Calculated properties

HSE06 ΔSCF on r²SCAN geometries run on monoclinic ZrO2, substitutional Be impurity at the Zr site, charge -2, atom: Zr with 7 O at 2.03 to 2.32 Å and 1 Be at 2.63 Å, 2.6 Å from the defect (remark: such values missed their lab check, which had only other elements) finished: Zr 3d core-electron binding energy shift (ΔCEBE) relative to the pristine lattice = -0.33 eV